## Mg2Si in Fm-3m
QSGW results
E_g^dir (QSGW): 2.73 eV
experimental value: smallest direct gap 2.1 eV (fluorite, Γ15 to Γ1 transition, from optical spectra)

## ZnBeSi2N4 in I-4
QSGW results
E_g^dir (QSGW): 6.55 eV